DFT results

crystal  space group  case  method  remark  result  experiment
Ti3CrC4  Cmmm  -  r2SCAN  -  density 5.17 g/cm³; energy above competing phases 41 meV/atom; cohesive energy 6.69 eV/atom; states at Fermi level 0.24 per eV per atom  -
AgBeGaTe<sub>3</sub>  Cc, #9  -  HSE06  -  calculated band gap 1.35 eV  -
CsNa3Li12Ge4O16  I4/m  (001) surface, another cut  r2SCAN  may be polar  surface energy 1.67 J/m²  -
InN  P42/mnm  -  HSE06  -  calculated least direct gap 0.78 eV  InN (wurtzite, P63mc): band gap = 0.7 eV (298 K, approximate)